First-principles data

| Formula | Symmetry | Method | Remark | Bi4Se3O4–As4Se3O4 mixing energy (Amm2 endmembers as reference) [meV per atom] |
|---|---|---|---|---|
| Bi2As2Se3O4 | Amm2, No. 38 | SevenNet-l3i5 (machine-learned potential) | doubtful: the cell and its end members may not have kept one structure | 24.95 |